Simulation summary

SiH3(ads) on Cl-precovered Mo(110) with an Cl areal density of 5.3 × 10^14 cm⁻², cell cross-section 1.12 nm^2 | RPBE//rev-vdW-DF2 (remark: the same calculation in rev-vdW-DF2 missed its lab check on clean surfaces; the layer rearranges into a higher form than its reference, and a lower one may exist) | formation energy relative to SiH4(g) and H2(g) -0.93 eV | change in adsorption energy relative to the clean surface (positive = weaker binding) 0.68 eV
dissociative ionization of gaseous POBr2 into POBr + Br⁺ + 2 e⁻ by electron impact | r²SCAN-D4//ωB97X-D3(BJ) (remark: not checked against measurements) | thermochemical threshold at 0 K 13.24 eV
amorphous InGaZnO4 of low density (4.75 g/cm³), Ga atom (bonded to 4 O at 1.82 to 1.91 Å), defect-free, quenched sample 6 | r2SCAN (remark: such values missed their lab check; a learned potential made the glass) | gallium-71 quadrupolar coupling C_Q 16.8 MHz | quadrupole asymmetry parameter η 0.42
isolated Be⁰–Zn⁰ atom pair, pair energy minus the sum of the isolated-atom energies, lowest state found | scalar-relativistic ωB97M-V (remark: not checked against measurements) | two-body interaction energy at 0.1 Å separation 8512.7 eV | two-body interaction energy at 0.125 Å separation 5930.1 eV | two-body interaction energy at 0.15 Å separation 4313.4 eV | two-body interaction energy at 0.2 Å separation 2460.5 eV | two-body interaction energy at 0.25 Å separation 1510.4 eV | two-body interaction energy at 0.3 Å separation 987.9 eV
SiMe2(NMe2)2 adsorbed on amorphous SiO2 with 4.1 OH per nm², not dissociated, surface concentration 0.69E14 cm-2 | r²SCAN+rVV10 (remark: one small patch, and a learned potential made the glass; the surface is metastable, as it has a lower form) | shortest O-H···N hydrogen bond length, from surface H to acceptor N 1.59 Å | largest change in Si–N bond distance upon adsorption 0.045 Å | largest change in C–N bond distance upon adsorption 0.029 Å | largest change in Si–C bond distance upon adsorption -0.013 Å
β-Si3N4(0001) with 6.0 NH2 and 6.0 NH per nm², reaction N-Hf(NMe2)3* + N2H4 → N-Hf(NMe2)2(NHNH2)* + HNMe2 (co-reactant's ligand exchange; following N-H* + Hf(NMe2)4 → N-Hf(NMe2)3* + HNMe2; the grafted Hf is bonded to one NH and one NH2 of the surface), 1.50 nm² cell | r²SCAN+rVV10 | R(H-N) in the transition-state geometry, new bond 1.34 Å | R(Hf-N) in the transition-state geometry, new bond 2.38 Å | d(N–H) at the TS (bond cleaved) 1.25 Å | d(Hf–N) at the TS (bond cleaved) 2.38 Å | lower limit of the transition-state imaginary frequency 1072 1/cm
In-Ga-Zn oxide (amorphous, 1:3:2 metal atomic ratio), O atom (bonded to 1 In, 1 Ga and 1 Zn at 1.85 to 2.11 Å), defect-free, melt-quenched sample 2 | HSE06 on r²SCAN geometries (remark: such values missed their lab check; a learned potential made the glass) | ¹⁷O quadrupolar coupling constant C_Q 5.08 MHz
O vacancy with 2 La in place of 2 Hf beside it near the interface of monoclinic HfO2(001) on amorphous SiO2, at a depth of 0.7 Å in monoclinic HfO2 from interface 1 | r2SCAN (remark: one site in one model; shallow levels aren't counted) | equilibrium defect charge state for E_F at the monoclinic HfO2 VBM 0.00 e | charge state of lowest formation energy, Fermi level at the CBM of monoclinic HfO2 -1 e